Simulation summary

Ni21Zn2B20 in I4/mmm was studied in DFT-r2SCAN, where its average Bader volume per Ni atom equals 9.7 Å³, its average Bader volume per Zn atom equals 11.7 Å³ and its average Bader volume per B atom equals 6.7 Å³. the Cr-Rh-Cu compound CrRh5Cu2 in I4/mmm was studied in DFT-r2SCAN, where its average Bader volume per Cr atom equals 9.3 Å³, its average Bader volume per Rh atom equals 14.8 Å³ and its average Bader volume per Cu atom equals 10.9 Å³. Within DFT-r2SCAN, Ra6EuCl2F12 in P-6 is found to have an average Bader volume per Ra atom of 27.2 Å³, an average Bader volume per Eu atom of 19.3 Å³, an average Bader volume per Cl atom of 32.5 Å³ and an average Bader volume per F atom of 15.4 Å³. Within DFT-r2SCAN, half-Heusler UPtSn is found to have an average Bader volume per U atom of 22.3 Å³, an average Bader volume per Pt atom of 26.2 Å³ and an average Bader volume per Sn atom of 25.6 Å³. Within DFT-r2SCAN, La5Y3 in Cmmm is found to have an average Bader volume per La atom of 37.3 Å³ and an average Bader volume per Y atom of 33.2 Å³. Ba2CoO4 in Cmcm was studied in r²SCAN+U, where its average Bader volume per Ba atom equals 25.8 Å³, its average Bader volume per Co atom equals 9.2 Å³ and its average Bader volume per O atom equals 17.3 Å³. the Sr-Y-Pt compound Sr2YPt9 in R-3m was studied in DFT-r2SCAN, where its average Bader volume per Sr atom equals 16.2 Å³, its average Bader volume per Y atom equals 15.6 Å³ and its average Bader volume per Pt atom equals 19.9 Å³. Within DFT-r2SCAN, Ac1 H1 S1 in P63/mmc is found to have an average Bader volume per Ac atom of 23.3 Å³, an average Bader volume per H atom of 9.2 Å³ and an average Bader volume per S atom of 28.6 Å³. Within r²SCAN+rVV10, La3YP4 in Cmmm is found to have an average Bader volume per La atom of 21.9 Å³, an average Bader volume per Y atom of 16.0 Å³ and an average Bader volume per P atom of 32.4 Å³. the Ta-Fe-Ga compound Ta4FeGa in P4/mcc was studied in DFT-r2SCAN, where its average Bader volume per Ta atom equals 16.7 Å³, its average Bader volume per Fe atom equals 14.5 Å³ and its average Bader volume per Ga atom equals 16.8 Å³. Within DFT-r2SCAN, the hafnium aluminum carbide Hf2Al3C4 in P63/mmc is found to have an average Bader volume per Hf atom of 11.5 Å³, an average Bader volume per Al atom of 4.1 Å³ and an average Bader volume per C atom of 17.5 Å³. Within DFT-r2SCAN, Gd1 K3 O7 Si2 in P63/mcm is found to have an average Bader volume per K atom of 19.8 Å³, an average Bader volume per Gd atom of 14.8 Å³, an average Bader volume per Si atom of 2.8 Å³ and an average Bader volume per O atom of 17.4 Å³. Within DFT-r2SCAN, the Sc-Hf-Ru-Al compound ScHf2Ru4Al in R-3m is found to have an average Bader volume per Sc atom of 9.6 Å³, an average Bader volume per Hf atom of 12.6 Å³, an average Bader volume per Ru atom of 21.1 Å³ and an average Bader volume per Al atom of 7.2 Å³. Within r²SCAN+rVV10, RbAgRuBr6 in C2 is found to have an average Bader volume per Rb atom of 29.3 Å³, an average Bader volume per Ag atom of 20.3 Å³, an average Bader volume per Ru atom of 14.1 Å³ and an average Bader volume per Br atom of 37.0 Å³. Within DFT-r2SCAN, the lanthanum rhodium oxide LaRh4O8 in C2/m is found to have an average Bader volume per La atom of 21.6 Å³, an average Bader volume per Rh atom of 12.0 Å³ and an average Bader volume per O atom of 13.5 Å³. Within DFT-r2SCAN, the Ca-Zn compound Ca5Zn6 in Cmmm is found to have an average Bader volume per Ca atom of 16.5 Å³ and an average Bader volume per Zn atom of 32.0 Å³. dashkovaite (C2H6MgO6) was studied in r²SCAN+rVV10, where its average Bader volume per Mg atom equals 4.6 Å³, its average Bader volume per H atom equals 3.1 Å³, its average Bader volume per C atom equals 6.1 Å³ and its average Bader volume per O atom equals 16.9 Å³. B1 S5 Y6 in C2/m was studied in DFT-r2SCAN, where its average Bader volume per Y atom equals 15.2 Å³, its average Bader volume per B atom equals 25.0 Å³ and its average Bader volume per S atom equals 27.2 Å³. Within DFT-r2SCAN, the Cr-Mn-Ir compound CrMnIr6 in P-6m2 is found to have an average Bader volume per Cr atom of 8.8 Å³, an average Bader volume per Mn atom of 8.8 Å³ and an average Bader volume per Ir atom of 15.4 Å³. Within DFT-r2SCAN, the Y-Zn-Al compound Y6Zn5Al in Cmmm is found to have an average Bader volume per Y atom of 17.6 Å³, an average Bader volume per Zn atom of 27.5 Å³ and an average Bader volume per Al atom of 30.8 Å³. the titanium silicide TiSi2 in Pnma was studied in DFT-r2SCAN, where its average Bader volume per Ti atom equals 10.0 Å³ and its average Bader volume per Si atom equals 16.7 Å³. Within DFT-r2SCAN, the Sr-Pd-Zn-Sn compound SrPdZn2Sn in Imm2 is found to have an average Bader volume per Sr atom of 19.7 Å³, an average Bader volume per Pd atom of 24.1 Å³, an average Bader volume per Zn atom of 19.0 Å³ and an average Bader volume per Sn atom of 28.1 Å³. Pt2SbTe in R3m was studied in r²SCAN+rVV10, where its average Bader volume per Pt atom equals 20.3 Å³, its average Bader volume per Sb atom equals 23.4 Å³ and its average Bader volume per Te atom equals 25.7 Å³. Ag1 Al1 O6 Se2 in Pna21 was studied in DFT-r2SCAN, where its average Bader volume per Ag atom equals 18.2 Å³, its average Bader volume per Al atom equals 3.2 Å³, its average Bader volume per Se atom equals 13.5 Å³ and its average Bader volume per O atom equals 14.1 Å³.